First-principles data

BEEF-vdW run on Lu3NiGa2InGe2 [Amm2] (remark: doubtful: it includes the strain energy of another functional's geometry) finished: energy of mixing from Lu3NiGa2Ge3 and Lu3NiGa2In3 in the P-62m structure = 8.429 meV/atom